Computed values

Q: What does r²SCAN+rVV10 give for single Sc atom on freestanding 1T-HfS2 monolayer with two S vacancies at nearest sites on opposite faces (at the transition state for crossing the sheet) (remark: the spin state depends on the k-mesh)?
A: The site-projected moment of Sc (Hirshfeld scheme) is 0.17 μ_B and the total magnetic moment is 1 μ_B.